First-principles data

We ran PBEsol on TiCu₂Pd (P4/mmm) (remark: doubtful: the cell and its end members may not have kept one structure) and found that its energy of mixing from TiPd3 and TiCu3 in the Pm-3m structure is 20.66 meV/atom.